Calculated properties

amorphous Al$_{2}$O$_{3}$ on an amorphous InGaZnO$_{4}$ substrate, O atom (bonded to 2 Ga at 1.89 to 1.97 Å and 1 Zn at 2.03 Å; 2.3 Å from the defect's centre; 2.3 Å into the amorphous InGaZnO4 from the interface) at N on O's site with added H (charge 0; 0.7 Å into the amorphous InGaZnO4 from the interface) in a stack by HSE06 ΔSCF (remark: atoms' shifts narrowly missed their lab check; one small model of the interface; includes a wider rearrangement of the stack) => O 1s chemical shift from the average binding energy in the bulk-like region of the amorphous InGaZnO$_{4}$ in the absence of the defect -0.55 eV
indium gallium oxide (amorphous, 1 In per 2 Ga), O atom (of a hydroxyl; neighbours Ga at 1.97 Å (which has 4 O), In at 2.21 Å (6 O), In at 2.42 Å (6 O); H at 0.995 Å; 1.0 Å from the defect) at interstitial H (charge +1; as a hydroxyl; nearest metals Ga at 2.3 Å, In at 2.6 Å, In at 2.6 Å, Ga at 2.7 Å and Ga at 2.7 Å) by r²SCAN ΔSCF (remark: a learned potential made the glass; without the cell's charged background, about 0.2 eV higher per unit of positive charge) => O 1s BE shift vs. mean O BE of the defect-free film 1.26 eV